We ran rSCAN on PtAg3 (Pm-3m) and found that its near-Fermi-level density of states (DOS, window half-width ≈ 0.4 eV) is 0.297 states/eV per atom. When a neutral Pd vacancy in Pd2AuSn (P4/mmm) (32-atom cell) is calculated with r²SCAN, the near-Fermi-level density of states (DOS, window half-width ≈ 0.4 eV) is 0.472 states/eV per atom. When a Br substitutional on B (Br_B) in V3B2 (P4/mbm) (1 in 12) is calculated with r2SCAN+SOC, the near-Fermi-level density of states (DOS, window half-width ≈ 0.4 eV) is 0.368 states/eV per atom. We ran HISS on a neutral Zr-on-vanadium antisite defect (Zr_V) in ZrVRh6 (P4/mmm) (32-atom cell) and found that its near-Fermi-level density of states (DOS, window half-width ≈ 0.4 eV) is 0.461 states/eV per atom. When a neutral vacant Ti site (Va_Ti) (14-fold site) in Ti3W (Cmcm) (32-atom cell) is calculated with r²SCAN, the near-Fermi-level density of states (DOS, window half-width ≈ 0.4 eV) is 1.382 states/eV per atom. We ran r²SCAN on a Mg substitutional on Zn (Mg_Zn) in Ti2TaZn6 (P6/mmm) (1 in 18) and found that its near-Fermi-level density of states (DOS, window half-width ≈ 0.4 eV) is 0.616 states/eV per atom. We ran GGA-PBEsol on a Hf substitutional on Sc (Hf_Sc) in cubic ScN (12.5% Hf) and found that its near-Fermi-level density of states (DOS, window half-width ≈ 0.4 eV) is 0.101 states/eV per atom. When a neutral vacant Zn site (Va_Zn) (next to 3 Zn) in Y2PtZn3 (Pmm2) (24-atom cell) is calculated with r2SCAN+D3(BJ)-ATM, the near-Fermi-level density of states (DOS, window half-width ≈ 0.4 eV) is 0.626 states/eV per atom.